DFT results

Formula, Space group, Case, Theory, Remark, Result
GaAl₃As₄, P3m1, -, mBJ, -, hole effective mass (harmonic mean over directions) 0.305 mₑ
ScAlN₂, P-4m2, +1.5% biaxial strain in the (100) plane, PBEsol, -, hole effective mass (harmonic mean over directions) 1.865 mₑ; total energy per atom referenced to zero strain 5.514 meV atom⁻¹; ⟨σ_∥⟩ (tension positive) 4.906 GPa
InAl₂P₂As, P3m1, -, LDA, -, hole effective mass (harmonic mean over directions) 0.222 mₑ
CaCl2-type calcium dibromide, Pnnm, -, PBEsol, -, hole effective mass (harmonic mean over directions) 0.863 mₑ; Hill-averaged shear modulus G_H 10.22 GPa; Hill Young's modulus E_H 26.44 GPa; polycrystalline Poisson's ratio ν (Hill average) 0.294; polycrystalline P-wave velocity 3.178 km/s
KF, Fm-3m, -, PBE, doubtful, hole effective mass (harmonic mean over directions) 2.954 mₑ
ScYAlN3, P3m1, -, r2SCAN+rVV10, -, hole effective mass (harmonic mean over directions) 0.430 mₑ
wurtzite BP, P63mc, at 4 GPa, GFN1-xTB (tight binding), -, hole effective mass (harmonic mean over directions) 0.299 mₑ
Ca₄SeS₃, Pm-3m, -, PBEsol, -, hole effective mass (harmonic mean over directions) 0.438 mₑ; Hill-averaged shear modulus G_H 39.77 GPa; Hill Young's modulus E_H 97.34 GPa; maximum phonon frequency at Γ (simulation cell) 237.2 cm⁻¹; mixing energy relative to CaS and CaSe in the Fm-3m structure 12.73 meV atom⁻¹; polycrystalline Poisson's ratio ν (Hill average) 0.224